A neutral missing tungsten atom in WNi₆Ga (P4/mmm, No. 123) (supercell size: 32 atoms, reference: pure elements) was studied in GGA-PBEsol, where its formation energy equals 1.15 eV.

Within r²SCAN, a slab model of the (100) surface of Ta₄Mo (≈11-Å-thick layer, film plane {210} in the underlying cubic frame, outermost Ta exchanged for Nb) is found to have a work function of 3.89 eV.

Within AM05, the (111) surface of PtCu3 (Pm-3m) (4.2 Å film) is found to have a work function of 5.08 eV.

Mo₂S₃Te (P2/m, No. 10) was studied in HSE06+D3, where its calculated smallest direct gap equals 1.706 eV.

Within HSE, a neutral silicon self-interstitial in magnesium orthosilicate (Mg₂SiO₄) (I4̄2d, No. 122) (supercell size: 56 atoms, reference: pure elements) is found to have a formation energy of 5.97 eV.

Within BLYP, the (110) face of MgScRhPd (F4̄3m, No. 216) (4.5 Å slab) is found to have a work function of 3.17 eV.

Within N12-SX, the (112̄0) face of InAl₃As₄ (P3m1, No. 156) (6.1 Å slab) is found to have a calculated band gap of 1.58 eV.

Within GGA-PBEsol, IrRh (R3̄m, No. 166) is found to have a density of states within about 0.4 eV of the Fermi level of 1.140 states/eV per atom.

Within PET-OMat-S (machine-learned potential), Zr₂Ti₂CuAg (P4mm, No. 99) is found to have a shear modulus (Hill average) of 34.15 GPa, a Young's modulus (Hill average) of 92.08 GPa, an energy of mixing from ZrTiAg and ZrTiCu in the P4/nmm structure of 5.961 meV/atom, a Poisson's ratio (Hill average) of 0.348, a longitudinal speed of sound in a polycrystal of 4.661 km/s and a transverse speed of sound in a polycrystal of 2.249 km/s.

A sheet of Sn2PtS6 (C2/m) (1 layer) was studied in HSE06+D3, where its calculated band gap equals 2.46 eV.

The (100) face of SrCuZnGe₂ (P4/nmm, No. 129) (8.6 Å slab) was studied in r²SCAN, where its surface energy equals 0.86 J/m².

Within MACE-MPA-0 (machine-learned potential), gallium at the zinc position (site 1 of 3) in Sr₂Ag₃Zn₄Sn (C222, No. 21) (1 of 12 replaced) is found to have a substitution energy of -0.23 eV.

Within GGA-PBEsol, CsRbK₂PdPtTe₄ (P1, No. 1) (remark: doubtful) is found to have a mean electron effective mass of 0.49 electron masses.

La₂Al₂Ge (Cmcm, No. 63) was studied in HSE, where its calculated band gap equals 0.00 eV.

The (110) surface of TiSnS3Se (Imm2) (10.1 Å film) was studied in GGA-PBEsol, where its surface energy equals 0.37 J/m².

Within r²SCAN, SrCaAl4O8 (Imm2) is found to have a lattice constant a of 7.990 Å, a lattice constant b of 8.927 Å and a lattice constant c of 4.985 Å.

Within HSE, CdZnSiO₄ (P2/m, No. 10) is found to have a calculated band gap of 3.17 eV.

The (110) face of Ir₄Zn₅ (I4/mmm, No. 139) (22.5 Å slab) was studied in r²SCAN, where its mean distance to the nearest neighbour equals 2.606 Å, its distance between the film's outermost nuclei equals 21.28 Å and its shortest distance between two atoms equals 2.493 Å.

Within r²SCAN, La₆As₂S (C2/m, No. 12) is found to have a calculated band gap of 0.00 eV.

Sc₃Cu (Pnma, No. 62) was studied in r²SCAN, where its volume equals 20.9 Å³ per atom.

The (010) face of TaIr₅ (Cmmm, No. 65) (11.6 Å slab) was studied in vdW-DF-cx, where its work function equals 5.20 eV.

The (100) face of MgNi₆In₅ (C2/m, No. 12) (6.5 Å slab) was studied in r²SCAN, where its work function equals 4.56 eV.

The (110) face of In₅AlAs₃Sb₃ (Amm2, No. 38) (8.2 Å slab) was studied in TM, where its density of states within about 0.2 eV of the Fermi level equals 0.286 states/eV per atom.

Within GGA-PBEsol, a neutral missing silicon atom in YCuSi (P4/nmm, No. 129) (24 atoms/cell) is found to have a density of states within about 0.4 eV of the Fermi level of 0.494 states/eV per atom.

Within r2SCAN+rVV10, Cl substituting for S in Ge4SSe3 (P21) (1 in 4) is found to have a substitution energy of 0.54 eV.

The (100) face of La₅CoAu₂ (Pbam, No. 55) (4.5 Å slab) was studied in r²SCAN, where its surface energy equals 0.70 J/m².

W₂CoNi (C2/m, No. 12) was studied in HISS, where its calculated band gap equals 0.00 eV.

Within r²SCAN, the (010) surface of HfZr2Ti2N5 (Immm) (8.9 Å film) is found to have a surface energy of 1.55 J/m².

A neutral sulfur self-interstitial in Sr₃SSe₂ (P3̄m1, No. 164) (supercell size: 24 atoms, reference: pure elements) was studied in SCAN (remark: doubtful: it includes the strain energy of another functional's geometry), where its formation energy equals 1.36 eV.

Selenium at the boron position in low-pressure magnesium boron nitride (1 of 8 replaced) was studied in r²SCAN, where its net spin moment of the cell equals 1 μB and its largest spin moment on one atom equals 0.191 μB.

Within HISS, magnesium at the chromium position in rock-salt chromium mononitride (Fm3̄m, No. 225) (1 of 16 replaced) (remark: not the ground state) is found to have a density of states within about 0.4 eV of the Fermi level of 0.159 states/eV per atom, a spin polarisation near the Fermi level of 98.38 % and a largest spin moment on one atom of 2.678 μB.

A neutral Hf-on-Al antisite (site 1 of 2) in HfZr12Al3 (P4/mmm) (32-atom cell) was studied in GGA-PBEsol, where its density of states within about 0.4 eV of the Fermi level equals 1.119 states/eV per atom.